Relaxed structures from a DFT study of vanadium (V, which isn't a vacancy) on Zn's site in Zn4SeS3 (P-43m)

They can include metastable forms and reference structures, such as a clean host or a free molecule. Learned potentials proposed many of the starting structures, and made any amorphous part.

A periodic cell (S18Se6VZn23, charge +3), relaxed in r2SCAN:
48
Lattice="-5.4591 -5.4591 5.4591 -5.4591 5.4591 5.4591 -5.4591 0 -10.9182" pbc="T T T"
Zn -6.94 1.307 -6.792
Se -10.908 0.01 -5.453
S -8.194 2.73 -5.463
Se -10.827 -5.376 -5.374
S -8.263 -2.809 -5.377
Se -5.459 -0.001 -5.45
V -9.497 -4.064 -4.049
Zn -6.798 -1.347 -3.95
Zn -9.514 1.39 -4.05
S -10.818 -2.82 -2.809
S -8.181 0.021 -2.724
S -2.718 -0.001 -2.71
S -10.925 2.733 -2.735
Zn -12.256 1.303 -1.477
Zn -4.056 -1.378 -1.383
Zn -6.841 1.415 -1.382
Zn -6.784 -3.963 -1.343
Zn -9.401 -1.355 -1.34
Zn -9.583 3.985 -1.328
S -8.19 -2.75 0.024
Se -10.893 -0.001 -0.007
Se -5.469 -0.004 0.003
S -8.167 2.75 -0.006
Zn -12.239 -1.467 1.329
Zn -9.517 -4.06 1.44
Zn -6.862 -1.384 1.403
Zn -9.466 1.408 1.401
Zn -4.119 1.41 1.405
Zn -6.858 4.089 1.402
Zn -1.48 -1.46 1.474
S -5.451 -2.759 2.71
S -10.923 -2.723 2.736
S -8.176 -0.001 2.731
S -2.751 -0.004 2.726
S -13.714 0.066 2.655
S -10.883 2.727 2.72
S -5.479 2.757 2.749
Zn -6.941 -3.964 3.987
Zn -9.515 -1.385 4.036
Zn -4.16 -1.363 3.993
Zn -6.87 1.402 4.049
Se -10.925 -0.011 5.433
S -8.167 2.749 5.449
S -8.216 -2.749 5.47
Zn -6.931 -1.348 6.752
Zn -9.524 1.407 6.8
S -8.201 -0.002 8.163
Zn -9.446 -1.464 9.441

A periodic cell (S18Se6VZn23, charge +1, atomic moments summing to 1.8 μB), relaxed in r2SCAN with forces of up to 0.15 eV/Å left:
48
Lattice="-5.4591 -5.4591 5.4591 -5.4591 5.4591 5.4591 -5.4591 0 -10.9182" pbc="T T T"
Zn -6.89 1.369 -6.833
Se -10.915 -5.457 -5.456
S -8.177 -2.725 -5.468
Se -5.449 0 -5.464
S -8.189 2.731 -5.461
V -9.502 -4.048 -4.053
Zn -9.511 1.391 -4.06
Zn -6.823 -1.372 -4.027
S -10.919 -2.726 -2.729
S -8.181 0.005 -2.729
S -2.726 -0.002 -2.721
S -10.916 2.731 -2.738
S -5.455 2.728 -2.727
Zn -6.817 -4.037 -1.364
Zn -9.479 -1.377 -1.374
Zn -4.064 -1.389 -1.389
Zn -12.286 1.364 -1.439
Zn -6.853 1.406 -1.394
Zn -9.534 4.025 -1.375
S -8.184 -2.735 0.002
Se -10.916 -0.005 0.001
Se -5.465 0.003 0.002
S -8.183 2.731 0.003
Zn -9.51 -4.057 1.407
Zn -12.288 -1.433 1.382
Zn -6.858 -1.394 1.398
Zn -1.429 -1.422 1.419
Zn -9.508 1.397 1.404
Zn -4.075 1.407 1.396
Zn -6.858 4.067 1.402
S -5.461 -2.738 2.723
S -13.641 0.002 2.732
S -8.182 0 2.727
S -2.736 -0.001 2.726
S -10.909 2.728 2.732
S -5.463 2.736 2.735
Zn -6.884 -4.031 4.038
Zn -9.512 -1.393 4.049
Zn -4.103 -1.377 4.027
Zn -4.041 4.037 4.036
Zn -6.865 1.405 4.055
S -8.195 -2.733 5.457
Se -10.91 -0.013 5.459
Se -5.46 0.007 5.458
S -8.187 2.734 5.456
Zn -6.891 -1.375 6.82
Zn -9.522 1.403 6.847
S -8.195 -0.003 8.183

A periodic cell (S18Se6VZn23, charge -1, atomic moments summing to 3 μB), relaxed in r2SCAN with forces of up to 0.12 eV/Å left:
48
Lattice="-5.4591 -5.4591 5.4591 -5.4591 5.4591 5.4591 -5.4591 0 -10.9182" pbc="T T T"
Zn -6.814 -1.356 -9.56
Zn -6.955 1.341 -6.786
S -8.055 -2.712 -5.625
Se -10.916 -0.037 -5.453
Se -10.857 -5.368 -5.39
Se -5.469 -0.022 -5.431
S -8.231 2.74 -5.437
Zn -9.519 1.401 -4.056
Zn -6.92 -1.471 -4.036
V -9.38 -3.729 -3.872
S -10.896 2.743 -2.766
S -8.175 0.029 -2.733
S -2.72 -0.019 -2.728
S -11.145 -2.684 -2.592
Zn -6.895 -4.054 -1.454
Zn -9.465 -1.509 -1.507
Zn -12.241 1.351 -1.475
Zn -4.049 -1.414 -1.402
Zn -6.86 1.42 -1.407
Zn -9.511 4.072 -1.409
S -8.175 -2.748 0.019
Se -10.854 -0.033 -0.04
Se -5.464 -0.008 -0.006
S -8.183 2.731 0.008
Zn -9.513 -4.076 1.395
Zn -12.294 -1.391 1.372
Zn -6.866 -1.41 1.404
Zn -9.519 1.386 1.386
Zn -4.068 1.407 1.397
Zn -6.843 4.056 1.391
S -10.903 -2.737 2.719
S -5.479 -2.744 2.727
S -13.607 -0.055 2.736
S -8.185 -0.006 2.737
S -2.754 -0.015 2.702
S -10.889 2.72 2.728
S -5.459 2.731 2.742
Zn -4.05 -1.426 4.03
Zn -6.84 -4.109 4.086
Zn -9.533 -1.402 4.06
Zn -6.851 1.389 4.069
Zn -4.107 4.106 4.108
S -8.205 -2.742 5.437
Se -10.923 0.011 5.448
S -8.173 2.73 5.465
Zn -6.928 -1.396 6.861
Zn -9.529 1.409 6.854
S -8.228 0.007 8.181

A periodic cell (S18Se6VZn23, charge -3, atomic moments summing to 3 μB), relaxed in r2SCAN with forces of up to 0.20 eV/Å left:
48
Lattice="-5.4591 -5.4591 5.4591 -5.4591 5.4591 5.4591 -5.4591 0 -10.9182" pbc="T T T"
Zn -6.789 -1.322 -9.499
Zn -6.838 1.345 -6.763
S -8.116 -2.721 -5.693
S -8.197 2.754 -5.47
Se -10.829 -5.356 -5.368
Se -10.894 -0.005 -5.433
Se -5.54 -0.098 -5.335
Zn -4.087 1.33 -4.054
Zn -9.508 1.488 -4.049
V -9.256 -3.791 -3.812
Zn -7.285 -1.822 -3.707
S -11.146 -2.721 -2.687
S -2.671 0.019 -2.677
S -8.16 0.2 -2.712
S -10.912 2.755 -2.724
Zn -7.319 -3.677 -1.862
Zn -9.163 -1.821 -1.845
Zn -3.988 -1.389 -1.368
Zn -12.229 1.33 -1.408
Zn -6.833 1.497 -1.37
Zn -14.98 -1.325 -1.345
Zn -9.542 4.068 -1.301
Se -10.803 -0.095 -0.09
Se -5.446 0.009 0.015
S -8.146 2.738 0.088
S -8.188 -2.739 0.174
Zn -12.241 -1.388 1.36
Zn -6.867 -1.379 1.444
Zn -9.531 1.342 1.363
Zn -4.045 1.442 1.402
Zn -6.793 4.131 1.393
S -5.454 -2.704 2.731
S -2.737 0.041 2.71
S -10.852 -2.725 2.752
S -13.609 -0.231 2.773
S -8.156 0.028 2.781
S -10.731 2.727 2.759
S -5.437 2.765 2.756
Zn -4.03 -1.382 4.026
Zn -6.795 -4.051 4.117
Zn -9.568 -1.318 4.104
Zn -6.827 1.423 4.098
S -8.213 -2.698 5.429
Se -11 0.11 5.393
S -8.135 2.757 5.514
Zn -9.565 1.391 6.825
Zn -6.914 -1.388 6.874
S -8.227 0.032 8.165

A periodic cell (S18Se6VZn23, charge -2, atomic moments summing to 2.5 μB), relaxed in r2SCAN with forces of up to 0.19 eV/Å left:
48
Lattice="-5.4591 -5.4591 5.4591 -5.4591 5.4591 5.4591 -5.4591 0 -10.9182" pbc="T T T"
Zn -6.81 -1.329 -9.511
Zn -6.912 1.317 -6.725
S -8.057 -2.747 -5.706
S -8.222 2.772 -5.467
Se -10.855 -5.357 -5.395
Se -10.891 -0.025 -5.441
Se -5.562 -0.109 -5.334
Zn -4.119 1.336 -4.055
Zn -9.509 1.471 -4.057
V -9.317 -3.759 -3.888
Zn -7.213 -1.774 -3.736
S -2.707 0.012 -2.69
S -8.169 0.192 -2.709
S -10.913 2.757 -2.748
S -11.148 -2.755 -2.625
Zn -9.077 -1.88 -1.895
Zn -7.205 -3.769 -1.754
Zn -12.188 1.282 -1.463
Zn -4.008 -1.393 -1.364
Zn -14.999 -1.327 -1.375
Zn -6.842 1.498 -1.375
Zn -9.564 4.069 -1.316
Se -10.799 -0.11 -0.1
Se -5.466 0.007 0.007
S -8.205 -2.755 0.15
S -8.17 2.754 0.061
Zn -12.248 -1.371 1.346
Zn -9.534 1.331 1.345
Zn -6.875 -1.391 1.426
Zn -4.071 1.42 1.41
Zn -6.821 4.136 1.382
S -10.881 -2.704 2.743
S -5.467 -2.737 2.715
S -13.661 -0.16 2.73
S -2.76 0.009 2.725
S -5.459 2.765 2.743
S -8.16 0.019 2.763
S -10.755 2.707 2.752
Zn -4.057 -1.425 4.016
Zn -6.844 -4.059 4.094
Zn -9.564 -1.324 4.093
Zn -6.835 1.411 4.081
S -8.229 -2.714 5.439
Se -11.005 0.102 5.379
S -8.139 2.748 5.499
Zn -9.553 1.378 6.808
Zn -6.899 -1.42 6.86
S -8.211 0.002 8.142

A periodic cell (S18Se6VZn23, charge -2, atomic moments summing to 3.5 μB), relaxed in r2SCAN with forces of up to 0.13 eV/Å left:
48
Lattice="-5.4591 -5.4591 5.4591 -5.4591 5.4591 5.4591 -5.4591 0 -10.9182" pbc="T T T"
Zn -6.801 -1.325 -9.553
Zn -6.899 1.374 -6.826
S -8.122 -2.701 -5.622
S -8.232 2.727 -5.464
Se -5.485 -0.042 -5.423
Se -10.807 -5.339 -5.349
Zn -4.049 1.344 -4.052
Zn -9.524 1.412 -4.059
Zn -6.973 -1.514 -4.021
V -9.23 -3.766 -3.745
S -10.922 2.729 -2.763
S -11.125 -2.698 -2.689
S -8.18 0.046 -2.729
S -2.685 -0.011 -2.704
S -5.416 2.697 -2.732
Zn -7.018 -3.98 -1.565
Zn -9.447 -1.584 -1.573
Zn -4.033 -1.408 -1.404
Zn -12.284 1.367 -1.431
Zn -6.862 1.425 -1.408
Zn -9.532 4.022 -1.378
Zn -15.016 -1.327 -1.347
Se -10.865 -0.073 -0.066
Se -5.464 -0.007 -0.004
S -8.175 2.7 0.045
S -8.19 -2.741 0.065
Zn -12.286 -1.439 1.365
Zn -6.875 -1.401 1.42
Zn -9.544 1.347 1.373
Zn -4.065 1.42 1.395
Zn -6.834 4.077 1.376
S -5.475 -2.723 2.726
S -8.188 0.006 2.75
S -2.75 0.015 2.692
S -10.856 2.728 2.719
S -5.456 2.753 2.738
S -13.586 -0.195 2.776
Zn -4.042 -1.4 4.029
Zn -6.798 -4.092 4.124
Zn -9.554 -1.383 4.065
Zn -6.843 1.406 4.07
S -8.221 -2.728 5.427
Se -10.97 0.061 5.4
Se -5.464 -0.02 5.461
S -8.165 2.745 5.47
Zn -9.555 1.414 6.833
Zn -6.932 -1.388 6.863
S -8.243 0.034 8.166

A periodic cell (S18Se6VZn23, atomic moments summing to 2.5 μB), relaxed in r2SCAN with forces of up to 0.23 eV/Å left:
48
Lattice="-5.4591 -5.4591 5.4591 -5.4591 5.4591 5.4591 -5.4591 0 -10.9182" pbc="T T T"
Zn -6.935 1.36 -6.792
S -8.078 -2.715 -5.565
Se -10.911 -5.435 -5.457
Se -5.437 0.002 -5.461
S -8.217 2.733 -5.435
Zn -6.825 -1.397 -4.072
Zn -9.511 1.377 -4.06
V -9.513 -3.886 -4.013
S -10.886 2.735 -2.764
S -8.185 -0.03 -2.73
S -2.723 -0.019 -2.734
S -5.459 2.714 -2.732
S -11.06 -2.684 -2.607
Zn -12.253 1.375 -1.472
Zn -6.85 -4.071 -1.392
Zn -9.531 -1.392 -1.37
Zn -4.054 -1.408 -1.398
Zn -6.863 1.389 -1.399
Zn -9.501 4.064 -1.415
S -8.186 -2.733 -0.002
Se -10.91 0.011 0.013
Se -5.457 -0.008 -0.003
S -8.186 2.728 -0.005
Zn -9.505 -4.062 1.404
Zn -12.307 -1.409 1.396
Zn -6.855 -1.407 1.397
Zn -9.507 1.404 1.408
Zn -4.066 1.407 1.395
Zn -6.847 4.046 1.396
S -5.464 -2.735 2.727
S -13.622 -0.008 2.723
S -8.185 -0.012 2.73
S -2.738 -0.002 2.713
S -10.912 2.724 2.734
S -5.456 2.726 2.741
Zn -4.05 -1.407 4.035
Zn -6.867 -4.067 4.052
Zn -9.521 -1.412 4.054
Zn -6.858 1.391 4.062
Zn -4.071 4.072 4.072
S -8.192 -2.734 5.453
Se -10.91 -0.012 5.457
Se -5.456 -0.024 5.457
S -8.178 2.728 5.46
Zn -6.846 4.07 6.844
Zn -6.903 -1.383 6.857
Zn -9.524 1.408 6.853
S -8.209 0.009 8.185

A periodic cell (S18Se6VZn23, charge +2, atomic moments summing to 0.9 μB), relaxed in r2SCAN with forces of up to 0.13 eV/Å left:
48
Lattice="-5.4591 -5.4591 5.4591 -5.4591 5.4591 5.4591 -5.4591 0 -10.9182" pbc="T T T"
Zn -6.912 1.337 -6.818
Se -5.457 0.001 -5.451
S -8.192 2.729 -5.469
Se -10.846 -5.415 -5.388
S -8.242 -2.759 -5.405
Zn -9.515 1.388 -4.053
V -9.482 -4.056 -4.039
Zn -6.824 -1.367 -3.992
S -10.846 -2.768 -2.792
S -8.18 0.015 -2.723
S -2.714 -0.004 -2.707
S -10.927 2.733 -2.732
S -5.463 2.732 -2.729
Zn -12.279 1.332 -1.456
Zn -6.808 -3.989 -1.362
Zn -9.445 -1.378 -1.371
Zn -4.057 -1.388 -1.383
Zn -6.845 1.411 -1.386
Zn -9.564 4.008 -1.35
S -8.192 -2.745 0.015
Se -10.9 -0.002 -0.011
Se -5.465 -0.004 0.005
S -8.176 2.744 -0.004
Zn -12.261 -1.451 1.344
Zn -9.512 -4.063 1.431
Zn -6.862 -1.394 1.402
Zn -1.445 -1.423 1.443
Zn -9.485 1.404 1.399
Zn -4.098 1.408 1.406
Zn -6.858 4.076 1.404
S -5.454 -2.751 2.716
S -13.696 0.014 2.676
S -8.182 -0.001 2.727
S -2.747 -0.002 2.731
S -10.895 2.73 2.721
S -5.468 2.752 2.746
Zn -6.906 -3.994 4.02
Zn -9.514 -1.392 4.039
Zn -4.13 -1.375 4.018
Zn -6.871 1.407 4.047
Se -10.926 -0.012 5.435
S -8.208 -2.742 5.465
Se -5.46 0.011 5.459
S -8.17 2.745 5.457
Zn -6.899 -1.375 6.789
Zn -9.522 1.405 6.817
S -8.196 -0.004 8.166
Zn -9.481 -1.423 9.478

A periodic cell (S36Se12VZn47, charge +1, atomic moments summing to 1.8 μB), relaxed in r2SCAN:
96
Lattice="5.4591 10.9182 5.4591 5.4591 5.4591 -10.9182 -5.4591 10.9182 -5.4591" pbc="T T T"
Zn 1.368 14.939 -12.291
Se 0.004 10.916 -10.915
S 2.733 13.645 -10.918
Se 0.003 16.376 -10.916
S 2.736 19.101 -10.911
Zn 4.022 9.539 -9.558
Zn 1.403 12.309 -9.512
Zn -1.413 14.969 -9.529
Zn 4.058 14.98 -9.516
Zn 1.405 17.775 -9.505
Zn 4.071 20.441 -9.511
S 5.46 8.184 -8.189
S 2.74 10.912 -8.183
S 5.458 13.645 -8.192
S -0.004 13.652 -8.191
S 2.727 16.372 -8.187
S 5.455 19.097 -8.185
S 2.732 21.827 -8.19
S 5.456 24.557 -8.186
Zn 1.389 9.511 -6.873
Zn -1.372 12.282 -6.9
Zn 4.069 12.318 -6.852
Zn 1.399 14.976 -6.858
Zn 6.849 14.975 -6.863
Zn 4.057 17.769 -6.854
Zn 1.388 20.433 -6.867
Zn 6.845 20.432 -6.868
Zn 4.052 23.218 -6.853
Zn 4.021 6.823 -6.831
Zn 6.893 9.536 -6.829
Se 0.005 5.456 -5.456
S 2.727 8.192 -5.465
Se 0.003 10.918 -5.457
Se 5.471 10.915 -5.46
S -2.727 13.645 -5.46
S 2.726 13.641 -5.465
S 8.193 13.653 -5.46
Se 0.002 16.376 -5.453
Se 5.461 16.373 -5.46
S 2.721 19.106 -5.465
S 8.179 19.095 -5.461
Se -5.431 10.933 -5.431
Zn 1.407 6.849 -4.056
Zn -1.372 9.481 -4.091
Zn 4.063 9.516 -4.065
Zn 1.414 12.316 -4.054
Zn 4.052 14.974 -4.072
Zn 6.844 17.771 -4.053
Zn 4.056 20.426 -4.076
V -4.041 12.347 -4.044
Zn 6.87 12.318 -4.045
Zn 9.494 14.949 -4.032
Zn -1.365 14.999 -4.03
Zn 1.415 17.777 -4.049
S 2.735 5.452 -2.72
S 0.001 8.187 -2.728
S 5.455 8.183 -2.734
S -2.738 10.924 -2.738
S 2.734 10.912 -2.735
S 0.009 13.643 -2.724
S 5.453 13.647 -2.739
S -2.719 16.38 -2.721
S 2.73 16.369 -2.728
S 8.184 16.373 -2.733
S 0.001 19.112 -2.725
S 5.449 19.106 -2.729
S 2.726 21.832 -2.736
Zn 1.36 4.079 -1.436
Zn -1.408 6.852 -1.409
Zn 4.065 6.859 -1.394
Zn 1.405 9.521 -1.403
Zn -1.365 12.335 -1.367
Zn 4.066 12.31 -1.404
Zn 1.41 14.983 -1.388
Zn 6.844 14.967 -1.405
Zn -1.38 17.778 -1.381
Zn 4.066 17.759 -1.406
Zn 1.428 20.409 -1.424
Se 0.005 5.464 0.005
S 2.727 8.185 -0.002
Se 0.007 10.911 0.005
Se 5.459 10.914 0.002
S 2.735 13.637 -0.005
S 8.188 13.647 -0.01
Se 0.01 16.378 0.01
S 2.732 19.098 -0.002
Zn 1.411 6.864 1.411
Zn 4.056 9.515 1.389
Zn 1.409 12.324 1.408
Zn 6.864 12.312 1.385
Zn 4.05 14.974 1.385
Zn 1.41 17.77 1.41
S 2.737 10.914 2.736
S 5.456 13.636 2.719
S 2.731 16.368 2.732
Zn 4.039 12.335 4.039

A periodic cell (S36Se12VZn47, charge -1, atomic moments summing to 3 μB), relaxed in r2SCAN:
96
Lattice="5.4591 10.9182 5.4591 5.4591 5.4591 -10.9182 -5.4591 10.9182 -5.4591" pbc="T T T"
Se 0.088 16.47 -16.282
V 1.541 18.123 -14.77
Zn 1.407 14.969 -12.342
Se 5.465 10.872 -10.91
S 2.744 13.633 -10.937
Se -0.003 16.368 -10.927
S 2.736 19.086 -10.896
Zn 1.405 12.315 -9.559
Zn 3.986 9.526 -9.512
Zn -1.402 14.968 -9.537
Zn 4.059 14.966 -9.532
Zn 1.398 17.761 -9.519
Zn 4.05 20.429 -9.531
S 2.69 10.938 -8.183
S 5.45 13.63 -8.198
S 0.036 13.654 -8.238
S 2.723 16.358 -8.192
S -0.009 19.084 -8.192
S 5.455 19.094 -8.204
S 2.718 21.832 -8.203
S 5.451 24.56 -8.204
S 5.232 8.252 -8.05
Zn 6.917 9.409 -6.963
Zn 1.385 9.507 -6.862
Zn -1.343 12.289 -6.94
Zn 4.074 12.28 -6.852
Zn 1.384 14.972 -6.851
Zn 6.852 14.96 -6.877
Zn 4.051 17.764 -6.88
Zn 1.385 20.427 -6.879
Zn 6.846 20.417 -6.872
Zn 4.047 23.234 -6.885
Zn 3.957 6.825 -6.79
S -2.617 13.668 -5.627
Se -0.002 10.905 -5.464
Se 5.502 10.872 -5.496
S 2.728 13.626 -5.47
S 8.192 13.661 -5.456
Se 5.45 16.364 -5.475
S 2.717 19.091 -5.483
S 8.17 19.089 -5.475
Se 5.445 21.827 -5.478
S 2.673 8.193 -5.41
Se -0.02 16.343 -5.428
Zn -1.413 9.5 -4.062
Zn 4.076 9.516 -4.08
Zn 1.401 12.301 -4.062
Zn 6.848 12.306 -4.093
Zn 4.042 14.966 -4.077
Zn 9.55 15.026 -4.092
Zn 1.381 17.772 -4.067
Zn 6.854 17.759 -4.064
Zn 4.047 20.414 -4.083
Zn 1.364 6.842 -4.042
Zn -1.483 14.889 -4.03
S 2.734 5.46 -2.752
S 2.733 21.814 -2.756
S -0.016 8.167 -2.716
S -2.702 10.869 -2.719
S 2.731 10.899 -2.738
S 0.02 13.635 -2.732
S 5.439 13.628 -2.748
S 2.719 16.369 -2.742
S 8.158 16.352 -2.726
S 0.008 19.122 -2.727
S 5.451 19.094 -2.74
Zn 1.412 4.043 -1.441
Zn -1.394 6.815 -1.394
Zn 4.066 6.822 -1.389
Zn 1.388 9.507 -1.407
Zn -1.433 12.32 -1.439
Zn 4.043 12.304 -1.41
Zn 1.389 14.969 -1.409
Zn 6.833 14.951 -1.412
Zn -1.407 17.798 -1.411
Zn 4.036 17.773 -1.415
Zn 1.366 20.488 -1.364
S 2.722 8.173 -0.013
Se -0.01 10.911 -0.014
Se 5.45 10.906 -0.009
S 2.717 13.633 -0.004
S 8.179 13.636 -0.01
Se -0.011 16.373 -0.012
Se 5.442 16.367 -0.013
S 2.716 19.099 -0.012
Zn 1.399 6.842 1.395
Zn 4.047 9.501 1.39
Zn 1.394 12.286 1.393
Zn 6.857 12.304 1.399
Zn 4.049 14.957 1.388
Zn 1.397 17.768 1.396
S 2.739 5.487 2.728
S 2.735 10.907 2.732
S 5.446 13.63 2.717
S 2.723 16.357 2.722
Zn 4.099 12.27 4.1

A periodic cell (S36Se12VZn47, atomic moments summing to 2.5 μB), relaxed in r2SCAN:
96
Lattice="5.4591 10.9182 5.4591 5.4591 5.4591 -10.9182 -5.4591 10.9182 -5.4591" pbc="T T T"
V 1.374 17.954 -14.91
S 0.003 13.658 -13.648
Zn 1.413 14.992 -12.333
Se 0.006 10.924 -10.926
Se 5.463 10.888 -10.913
S 2.738 13.648 -10.936
Se 0.009 16.378 -10.916
S 2.732 19.098 -10.924
Se 5.459 21.846 -10.916
Zn 4.006 9.537 -9.515
Zn 1.409 12.331 -9.54
Zn 6.859 12.298 -9.515
Zn -1.406 14.978 -9.534
Zn 4.058 14.972 -9.53
Zn 1.408 17.777 -9.509
Zn 4.055 20.438 -9.53
S 2.707 10.94 -8.184
S 5.455 13.639 -8.198
S 0.02 13.664 -8.222
S 2.739 16.375 -8.191
S 5.454 19.108 -8.196
S 2.734 21.839 -8.19
S 5.318 8.259 -8.059
Zn 1.384 9.52 -6.864
Zn -1.35 12.297 -6.917
Zn 4.052 12.324 -6.856
Zn 1.401 14.984 -6.865
Zn 6.848 14.972 -6.867
Zn 4.064 17.776 -6.861
Zn 1.393 20.44 -6.866
Zn 6.85 20.432 -6.869
Zn 4.064 23.245 -6.866
Zn 3.99 6.83 -6.791
Zn 6.847 9.539 -6.811
Se -0.004 5.462 -5.453
S -2.73 8.191 -5.461
Se 0.004 10.922 -5.455
S -2.65 13.645 -5.543
S 2.723 13.653 -5.458
S 8.192 13.657 -5.461
Se 0.012 16.393 -5.462
Se 5.462 16.377 -5.457
S 2.728 19.108 -5.469
S 8.182 19.102 -5.463
S 2.69 8.2 -5.431
Se -5.419 10.942 -5.434
Se 5.452 10.944 -5.435
Zn -1.399 9.517 -4.064
Zn 4.05 9.523 -4.058
Zn 1.408 12.317 -4.05
Zn -1.373 14.975 -4.081
Zn 4.052 14.982 -4.064
Zn 9.532 14.994 -4.069
Zn 6.862 17.774 -4.051
Zn 4.057 20.435 -4.079
Zn 1.381 6.86 -4.04
Zn 6.869 12.333 -4.045
Zn 1.41 17.786 -4.05
S -2.727 10.919 -2.756
S 2.731 5.464 -2.737
S -0.013 8.181 -2.719
S 5.457 8.192 -2.735
S 2.727 10.915 -2.718
S -0.003 13.644 -2.728
S 5.448 13.651 -2.727
S -2.73 16.35 -2.732
S 2.731 16.381 -2.724
S 8.183 16.37 -2.725
S -0.003 19.113 -2.729
S 5.453 19.108 -2.737
S 2.736 21.828 -2.739
Zn 1.411 4.05 -1.424
Zn -1.394 6.838 -1.394
Zn 4.059 6.86 -1.403
Zn 1.389 9.511 -1.401
Zn -1.395 12.291 -1.402
Zn 4.057 12.316 -1.392
Zn 1.39 14.982 -1.403
Zn 6.842 14.975 -1.403
Zn -1.408 17.772 -1.408
Zn 4.057 17.782 -1.397
Zn 1.397 20.447 -1.395
S 2.719 8.178 -0.001
Se 0.009 10.918 0.009
Se 5.461 10.918 0.005
S 2.721 13.649 -0.004
S 8.181 13.649 -0.007
Zn 4.051 9.513 1.39
Zn 1.412 12.319 1.412
Zn 6.867 12.316 1.406
Zn 4.05 14.973 1.391
Zn 1.408 17.784 1.408
S 2.736 10.914 2.737
S 5.454 13.645 2.725
S 2.73 16.372 2.73
Zn 4.071 12.303 4.071

A periodic cell (S36Se12VZn47, charge +2, atomic moments summing to 0.9 μB), relaxed in r2SCAN:
96
Lattice="5.4591 10.9182 5.4591 5.4591 5.4591 -10.9182 -5.4591 10.9182 -5.4591" pbc="T T T"
Zn 1.344 14.918 -12.272
Se 0.01 10.909 -10.912
S 2.734 13.648 -10.921
Se 0.011 16.378 -10.902
S 2.739 19.097 -10.896
Zn 4.014 9.555 -9.573
Zn 1.405 12.307 -9.512
Zn -1.416 14.962 -9.527
Zn 4.055 14.981 -9.507
Zn 1.408 17.773 -9.489
Zn 4.083 20.432 -9.491
S 5.528 8.163 -8.235
S 2.744 10.908 -8.181
S 5.462 13.649 -8.193
S -0.005 13.651 -8.184
S 2.725 16.365 -8.18
S -0.005 19.092 -8.188
S 5.461 19.082 -8.179
S 2.733 21.823 -8.191
S 5.459 24.547 -8.195
Zn 1.394 9.503 -6.878
Zn -1.34 12.251 -6.916
Zn 4.08 12.32 -6.857
Zn 6.847 14.973 -6.858
Zn 1.391 20.424 -6.871
Zn 6.846 20.427 -6.872
Zn 4.052 23.201 -6.85
Zn 4.009 6.79 -6.804
Zn 6.934 9.558 -6.805
Zn 1.406 14.971 -6.844
Zn 4.048 17.764 -6.849
Se 0.008 5.45 -5.453
S 2.738 8.189 -5.469
Se 0.021 10.921 -5.453
Se 5.47 10.909 -5.466
S 2.734 13.633 -5.467
S 8.202 13.658 -5.461
Se -0.003 16.368 -5.45
Se 5.45 16.363 -5.464
S 2.715 19.098 -5.462
S 8.182 19.089 -5.456
S 2.732 24.562 -5.473
Se -5.387 10.938 -5.39
S -2.771 13.623 -5.4
Zn 1.409 6.845 -4.058
Zn -1.34 9.451 -4.124
Zn 4.076 9.509 -4.06
Zn 1.433 12.314 -4.053
Zn 6.874 12.313 -4.053
Zn 4.051 14.965 -4.071
Zn 6.82 17.766 -4.065
Zn 4.054 20.417 -4.081
V -4.033 12.329 -4.041
Zn 9.472 14.936 -4.007
Zn -1.344 15.018 -3.986
Zn 1.409 17.772 -4.046
S -2.776 10.937 -2.786
S 2.741 5.449 -2.718
S 0.004 8.185 -2.725
S 2.742 10.904 -2.739
S 0.026 13.639 -2.723
S 5.459 13.639 -2.747
S -2.716 16.394 -2.718
S 2.73 16.363 -2.729
S 8.175 16.383 -2.735
S 0.002 19.117 -2.718
S 5.449 19.104 -2.731
S 2.727 21.842 -2.746
Zn 1.348 4.097 -1.447
Zn -1.413 6.851 -1.415
Zn 4.066 6.861 -1.382
Zn 1.418 9.521 -1.406
Zn 4.071 12.305 -1.417
Zn 1.431 14.973 -1.378
Zn 6.84 14.958 -1.408
Zn 4.072 17.744 -1.413
Zn -1.373 17.783 -1.375
Zn 1.455 20.396 -1.449
Zn -1.335 12.381 -1.339
Se 0.01 5.472 0.008
S 2.73 8.189 0.001
Se 0.002 10.9 -0.002
Se 5.456 10.904 -0.013
S 2.742 13.622 -0.001
Se 0.005 16.359 0.002
S 2.727 19.087 -0.004
Zn 1.413 6.875 1.411
Zn 4.064 9.513 1.386
Zn 1.411 12.315 1.408
Zn 6.856 12.307 1.357
Zn 4.049 14.968 1.384
Zn 1.401 17.746 1.398
S 2.747 10.903 2.744
S 5.467 13.63 2.719
S 2.732 16.363 2.729
Zn 4.021 12.36 4.016

A periodic cell (S18Se6VZn23, charge +2, net moment 1 μB), relaxed in HSE06 with forces of up to 0.15 eV/Å left:
48
Lattice="-5.4591 -5.4591 5.4591 -5.4591 5.4591 5.4591 -5.4591 0 -10.9182" pbc="T T T"
Zn -6.905 1.335 -6.819
Se -10.913 0.01 -5.456
Se -5.462 0 -5.453
S -8.185 2.73 -5.473
Se -10.835 -5.418 -5.372
S -8.253 -2.763 -5.387
Zn -9.518 1.395 -4.059
V -9.488 -4.056 -4.042
Zn -6.818 -1.363 -3.988
S -10.837 -2.769 -2.805
S -8.188 0.016 -2.729
S -2.709 0 -2.702
S -10.929 2.732 -2.727
S -5.464 2.732 -2.726
Zn -12.282 1.332 -1.453
Zn -6.807 -3.992 -1.36
Zn -9.445 -1.373 -1.365
Zn -4.06 -1.385 -1.384
Zn -6.845 1.405 -1.385
Zn -9.569 4.011 -1.347
S -8.193 -2.747 0.015
Se -10.908 -0.002 -0.016
Se -5.464 -0.001 0.006
S -8.178 2.744 -0.007
Zn -12.256 -1.452 1.34
Zn -9.515 -4.068 1.432
Zn -6.859 -1.389 1.4
Zn -1.446 -1.426 1.447
Zn -9.487 1.398 1.393
Zn -4.101 1.405 1.408
Zn -6.858 4.077 1.401
S -5.454 -2.753 2.713
S -13.712 0.023 2.655
S -8.18 0.002 2.73
S -2.746 -0.005 2.736
S -10.895 2.724 2.72
S -5.468 2.755 2.747
Zn -6.898 -3.995 4.027
Zn -9.516 -1.388 4.043
Zn -4.137 -1.375 4.019
Zn -6.864 1.405 4.053
Se -10.93 -0.008 5.435
S -8.209 -2.744 5.464
S -8.17 2.748 5.455
Zn -6.899 -1.372 6.78
Zn -9.521 1.4 6.812
S -8.19 -0.007 8.167
Zn -9.477 -1.424 9.477
